Computed values

CoPt2(001) (space group I41/amd, tetragonal), 17.2 Å thick layer; r2SCAN+rVV10; calculated band gap: 0.00 eV
Cu2Sb3(11-20) (space group R-3c, rhombohedral), 14.0 Å thick layer; GGA-PBEsol; average nearest-neighbour interatomic distance: 2.536 Å; slab thickness between the outermost nuclei: 12.45 Å; shortest interatomic distance: 2.410 Å